Simulation summary

Calculations on ZrO2 in the tetragonal P42/nmc structure with Y replacing 12.5% of the cations and F replacing 6.25% of the anions (unstressed, disorder represented by a single Zr28Y4O60F4 quasirandom cell) with r2SCAN+rVV10 (remark: the tetragonal cell is distorted, and is tetragonal only on average) yield a mean Born charge of yttrium of 4.00 e, a mean Born charge of zirconium of 5.36 e, a mean Born charge of oxygen of -2.66 e and a mean Born charge of fluorine of -1.57 e.